First-principles data

Formula & Space group & Case & Functional & Remark & Result & expt. \\
\hline
dissociative electron capture by gaseous CF$_3$CF$_2$CHF$_2$ to form the CHF$_2$CF$_2$⁻ anion and neutral CF$_3$ & - & parent molecule: 1,1,1,2,2,3,3-heptafluoropropane & r2SCAN-D4//ωB97X-D3(BJ) & not checked against measurements & thermochemical reaction threshold ΔE(0 K) 2.26 eV & - \\
gas-phase conversion of Ga(CH$_3$)$_3$ to Ga(CH$_3$)$_2$(OOH) via protonolysis by H$_2$O$_2$ with release of CH$_4$ & - & - & CCSD(T)//ωB97X-D3(BJ) & - & enthalpy of reaction at 298 K -94.5 kJ/mol & - \\
TiF$_2$* + H* → TiF* + HF* over the Al-terminated γ-TiAl (110) surface & - & - & harmonic transition-state theory on RPBE//rev-vdW-DF2 & may include the slab's own magnetism; the saddle is only one stage's, and another may be higher; DFT didn't follow the whole path & log10 of the forward rate coefficient in s⁻¹ per surface site at 200 °C, for unit coverages of the reactants -10.7; log10 of the forward rate coefficient in s⁻¹ per surface site at 300 °C, for unit coverages of the reactants -6.1; log10 of the forward rate coefficient in s⁻¹ per surface site at 400 °C, for unit coverages of the reactants -2.9; log10 of the reverse rate constant in s⁻¹ at 300 °C, per site at unit coverages 10.5 & - \\
cubic AlSb & - & interstitial Ru atom & r2SCAN+rVV10 with HSE06 band edges & a lower state may be missing & ZPL energy for electron capture by the +1 charge state 1.35 eV; reorganisation energy λ for electron capture by a centre of charge +1 0.17 eV; average phonon energy ⟨ħω⟩ for electron trapping at a defect of charge +1 22 meV; Huang–Rhys factor S (lower bound, electron capture, q = +1) 7.9; classical nonradiative multiphonon (NMP) barrier for electron capture in charge state +1 2.02 eV; emission bandwidth at 300 K for electron capture by a center of charge +1 0.23 eV & - \\
amorphous oxide with a metal composition of In:Ga:Zn = 3:1:2 & - & Zn atom (neighbours O at 2.02, 2.06, 2.09, 2.17 and 2.19 Å; H at 1.92 Å; nearest metal Ga at 2.84 Å; 1.92 Å from the defect) at interstitial H (charge 0; as H on metal; nearest metals Zn at 1.9 Å, In at 2.0 Å, Ga at 2.6 Å, In at 2.9 Å and Zn at 3.0 Å) & r2SCAN meta-GGA & a learned potential made the glass; the structure isn't a minimum in HSE06; this form is never the stable one in HSE06 & s-projected atomic spin population (PAW sphere) -0.008 electrons; p-orbital spin population in the atom's PAW sphere -0.005 electrons; d-orbital spin population in the atom's PAW sphere 0.055 electrons & - \\
F absorbed interstitially just under the (110) surface of Mo & - & 1.8 F atoms/nm², most stable site 2.15 to 4.3 Å deep & RPBE on rescaled rev-vdW-DF2 geometries & the same calculation in rev-vdW-DF2 missed its lab check on pure metals & energy change on inserting one F atom into the solid from gaseous HF with evolution of ½ H$_2$ gas (negative if energy is released) 4.39 eV; energy relative to adsorbed F 5.40 eV & - \\
methylated amorphous SiO$_2$ as a model for SiOCH, with 2.8 Si–CH$_3$ nm⁻² and 1.4 OH nm⁻² & - & reaction C3H9Si* + H2 → C3H10Si + H* at a full inhibitor layer of (diethylamino)trimethylsilane (bound by SiMe3(NEt2) + H* → SiC3H9* + C4H11N; 0.7 per nm²), 1.45 nm² cell, gas at 10 Pa & transition-state theory on r2SCAN+rVV10 & this method missed its lab check on layers' densities and losses; one patch of a glass that a learned potential made; the slab may have a lower form & Arrhenius E$_a$ of the reaction from the adsorbed state at 250 °C 2.59 eV; base-10 logarithm of the Arrhenius A factor for reaction from the adsorbed precursor state in s⁻¹ at 250 °C 10.5; lg(k/s⁻¹) for the reaction starting from the adsorbed state, 250 °C -14.5; decadic logarithm of the reverse reaction rate constant, k in s⁻¹, at 250 °C -2.9; E$_a$,des of the gaseous product at 250 °C (Arrhenius) 0.35 eV; log10 of the product desorption prefactor in s⁻¹ (250 °C) 15.7 & - \\
GaInO$_4$Zn & #10 & Zn antisite on the Ga site, Ga and Zn ordered in rows, charge +1, spin 1, about Cs symmetry, nucleus: In with 6 O at 2.16 to 2.23 Å, 4.68 Å from the atom with the most spin & HSE06 hybrid DFT & the isotropic part lacks core polarization & ¹¹⁵In HFC tensor principal value closest to zero -10.3 MHz; principal ¹¹⁵In hyperfine coupling constant of intermediate magnitude -10.8 MHz; largest-magnitude principal value of the ¹¹⁵In hyperfine tensor -11.1 MHz & - \\
monoclinic HfO2 & P21/c & Cr on Hf's site, charge +2, spin 1, about C1 symmetry, nucleus: Hf with 7 O at 2.01 to 2.29 Å, 3.93 Å from the atom with the most spin & HSE06 hybrid DFT & hardly checked against measurements for such a metal; a lower, rearranged state exists; the isotropic part lacks core polarization & ¹⁷⁷Hf principal hyperfine coupling constant (smallest in magnitude) -8.43 MHz; intermediate-magnitude principal value of the ¹⁷⁷Hf hyperfine tensor -9.02 MHz; principal component of A(¹⁷⁷Hf) with the largest absolute value -9.60 MHz & - \\
orthorhombic (Pca2_1) Hf$_{0.5}$Zr$_{0.5}$O$_2$(001) ferroelectric capacitor with B-terminated TiB$_2$(0001) electrodes at zero bias & - & 8 cation planes thick, ordered alloy, AlB2-type TiB2 strained to fit the film, abrupt single-domain model, polarization counted from cubic fluorite & RPBE on r2SCAN+rVV10 geometries & the same calculation in HSE06 missed its lab check & electron Schottky barrier height with polarization pointing away from the interface 1.92 eV; E$_C$ − E$_F$ at the interface that the polarisation points towards 2.52 eV; depth of the valence-band maximum below the electrode Fermi level (P away from the interface) 2.30 eV; p-type SBH (polarization into the interface) 1.70 eV & - \\
aqueous [Bi(C2H5O7P2)(OH)(H2O)4]⁻ & - & pentagonal bipyramidal, singlet, ligand bound by 2 phosphoryl O, protonated at alcohol O and phosphoryl O; ligand, in any protonation state: 1-hydroxyethane-1,1-diphosphonate & ωB97M-V/SMD//B3LYP-D4 with 12 explicit outer waters & - & net IAO charge on the outer-sphere waters -0.26 e & - \\
Si$_2$Zr (021) surface & #63 & outer planes as cut: Zr/Si/Si/Si at depths of 0.0/0.7/1.0/2.0 Å, axes: 3.7 × 14.8 × 3.7 Å & RPBE//rev-vdW-DF2 & not checked against measurements & work function φ 3.25 eV & Si2Zr (Cmcm): work function 3.95 eV \\
hexagonal CdSe & - & interstitial Cu atom & r2SCAN+rVV10 & - & Bader charge of the Cu atom in charge state +1 0.35 e & - \\
elementary step CH$_2$CH(O)CHCH* + * → CH$_2$CH(O)CHC* + H* on Ir(111) & - & - & RPBE//rev-vdW-DF2 & not checked against measurements & reaction energy E$_{rxn}$, non-interacting separate adsorbates -0.37 eV & - \\
hexagonal La2O3 & P-3m1 & Al on La's site, charge +1, spin 1/2, about Cs symmetry, nucleus: Al with 4 O at 1.80 to 1.81 Å, part of the defect, 3.39 Å from the atom with the most spin & HSE06 hybrid DFT & the isotropic part lacks core polarization & ²⁷Al principal hyperfine constant A$_{ii}$ (smallest in magnitude) -0.68 MHz; aluminum-27 A-tensor principal value ranked second by magnitude -2.05 MHz; aluminum-27 A-tensor principal value with the largest magnitude -2.27 MHz & - \\
pristine (111) face of Cu$_2$O & - & ordered monolayer of the thiol C2H6S (R-SH → RS* + H*, R = ethyl, H* on a surface anion), 3.23 molecules per nm², 1 per cell & BEEF-vdW on rev-vdW-DF2 geometries & not checked against measurements; a non-stoichiometric surface may be more stable; includes a rearrangement of the surface & energy change per molecule on reaction of the gas with the uncoated surface (negative if energy is released) -1.54 eV & - \\
Heusler YAu2In & Fm-3m & r2SCAN structure & PBEsol + Boltzmann transport with a constant mean free path & the same calculation in r2SCAN missed its lab check; the mean Hall coefficient's sign depends on the scattering that is assumed & 295 K ordinary Hall coeff. (low field, − for electrons, + for holes) 1.65 ×10⁻¹⁰ m³/C & - \\
O vacancy near an interface of the ZrO$_2$/SiO$_2$/Si(001) stack & - & 2.2 Å into the amorphous SiO2 from interface 1, the upper (001) face of Si against SiO2, at a site bonded to 2 Si & HISS & one site in one model; one charge is only metastable; not converged with the cell's size; the same calculation in HSE06 missed its lab check & ε(+2/+1) − E$_{VBM}$, Si -0.62 eV; ε(+2/0) − E$_{VBM}$, Si -0.75 eV; ε(+1/0) − E$_{VBM}$, Si -0.89 eV & - \\
V atom occupying the Zr lattice site in an unsupported 1T-ZrS$_2$ monolayer & - & - & r2SCAN+rVV10 + SOC & one charge is never the lowest in HSE06 (negative U); such values missed their lab check & (2+/1+) thermodynamic transition level above the valence band edge -0.53 eV; (2+/1+) thermodynamic transition level below the conduction band edge 2.03 eV; position of the +2/+1 defect transition level relative to E$_{vac}$ -7.29 eV; (1+/0) thermodynamic transition level above the valence band edge 0.15 eV; (1+/0) thermodynamic transition level below the conduction band edge 1.34 eV; position of the +1/0 defect transition level relative to E$_{vac}$ -6.60 eV & - \\
zinc blende GeSi & - & Nb atom occupying a Ge lattice site, ordered model, charge +1, Nb relaxed off the site, no free-carrier scattering & r2SCAN + T-matrix and Boltzmann transport & this method missed its lab check on dopants that give free carriers; the real, disordered material conducts heat much less well & number density of defects degrading the 300 K lattice thermal conductivity by 10% 3.2e+18 per cm³; number density of defects degrading the 300 K lattice thermal conductivity by 50% 4.2e+19 per cm³ & - \\
monoclinic Ga$_2$O$_3$ & - & interstitial C atom, charge +2, atom: O with 1 C at 1.31 Å and 1 Ga at 1.99 Å, 1.3 Å from the defect & r2SCAN ΔSCF & such values missed their lab check & O 1s binding energy shift with respect to the corresponding site in the pristine bulk 3.17 eV; O 1s binding energy minus its site-averaged value in the defect-free lattice 2.95 eV; initial-state term of ΔE$_B$(O 1s) (defective minus perfect crystal, same site) 3.04 eV; final-state relaxation contribution to the O 1s BE shift from the perfect-lattice value at the same site 0.13 eV & - \\
Al$_3$Mo & #12 & - & rev-vdW-DF2 & on a k-mesh that can miss the band edges & calculated band gap E$_g$ 0.04 eV & Al3Mo (phase not stated): band gap 0 eV (metallic, no gap) \\
two-atom system of uncharged H and Ne in free space & - & lowest electronic state found, relative to the separate atoms & scalar-relativistic CCSD(T) & not checked against measurements & interaction potential at an internuclear distance of 0.6 Å 13.99 eV; interaction potential at an internuclear distance of 0.7 Å 8.795 eV; interaction potential at an internuclear distance of 0.8 Å 6.194 eV; interaction potential at an internuclear distance of 0.9 Å 4.664 eV; interaction potential at an internuclear distance of 1 Å 3.570 eV; interaction potential at an internuclear distance of 1.1 Å 2.714 eV & - \\
SiHCl$_2$* dissociation to SiHCl* + Cl* on Ni-terminated δ-Ni$_2$Si(100) (cell axes ordered b < a < c) & - & - & harmonic transition-state theory on rev-vdW-DF2 & this method missed its lab check on barriers & decadic logarithm of the forward rate coefficient in s⁻¹ at 200 °C 10.5; decadic logarithm of the forward rate coefficient in s⁻¹ at 300 °C 10.9; decadic logarithm of the forward rate coefficient in s⁻¹ at 400 °C 11.2; log10 of the reverse rate constant in s⁻¹ at 300 °C, per site at unit coverages 10.0 & - \\
wurtzite AlN & #186 & Si–N complex ($\mathrm{Si_{Al}}$–$\mathrm{N_{i}}$), charge 0, atom: Si with 4 N at 1.65 to 1.77 Å, part of the defect & r2SCAN meta-GGA & - & ground-state q$_{Bader}$(Si) 3.02 e & - \\
splitting of CCC(C)CCHCO* into co-products CHCC(C)CC* and CO* on the (10-11) face of ruthenium & - & - & optB88-vdW//rev-vdW-DF2 & not checked against measurements & reaction energy E$_{rxn}$, non-interacting separate adsorbates -0.67 eV & - \\
splitting of chemisorbed CH$_3$N into adsorbed CH$_3$ and a nitrogen adatom on Al-terminated θ-CuAl$_2$(001) & - & - & RPBE//rev-vdW-DF2 & not checked against measurements & reaction energy E$_{rxn}$, non-interacting separate adsorbates -0.19 eV & - \\
BH$_3$ adsorbed on a bare RuAl(110) slab & - & coverage 1.00 per nm², intact & vdW-DF2 & the same calculation in r2SCAN+rVV10 missed its lab check; partly dissociated, with a bond stretched by over 18%; counts from the monomer, though the vapour can be largely dimers & adsorption energy (negative if bound) -1.56 eV & - \\
bare WC(0001), ending in W & - & bis(ethylcyclopentadienyl)ruthenium adsorbed on a full inhibitor layer of aniline (bound by aniline → C6H6N* + ½ H2; 3.4 per nm²), less one molecule per cell,, 0.88 nm² cell & optB88-vdW//r2SCAN+rVV10 & not checked against measurements; crowded by its periodic images & adsorption energy of the intact molecule, negative when bound -1.54 eV & - \\
amorphous oxide with a metal composition of In:Ga:Zn = 2:1:1 & - & O atom (bonded to 2 In and 1 Ga; 3.18 Å from the defect) at an O vacancy (charge 0; the missing O was bonded to 2 Ga and 1 Zn; nearest metals Ga at 1.4 Å, Ga at 1.5 Å, Zn at 2.1 Å, Ga at 2.8 Å and Ga at 3.7 Å) & HSE06 on r2SCAN geometries & such values missed their lab check; a learned potential made the glass & ¹⁷O quadrupole coupling C_Q (eQV_zz/h) -4.73 MHz & - \\
a rearranged form of amorphous Al2O3 with OH, after adsorbing 0.9 HF per nm² & - & 1.11 nm² cell & r2SCAN+rVV10 & a rebuilt layer, which a real surface needn't reach; one patch of a glass that a learned potential made & number of back bonds broken in the simulation cell 1 & - \\
N vacancy in a stack of monoclinic ZrO2(010) between TiN(001) electrodes with 5.5 more O per nm² & - & 4.3 Å inside the electrode from interface 1, at a site bonded to 6 Ti, 9.2×10¹³ per cm² & HSE06 hybrid DFT & one site in one model; not checked against measurements & E$_f$ at the electrode's E$_F$ (N$_2$ molecule reference) 2.96 eV & - \\